First-principles data

PbSnO3/Ba0.5Pb0.5TiO3 on PbSnO3(001) by a dielectric-dependent hybrid with spin–orbit coupling (remark: this method failed a lab check: barrier for electrons) → electron barrier from the first layer into the second -0.309 eV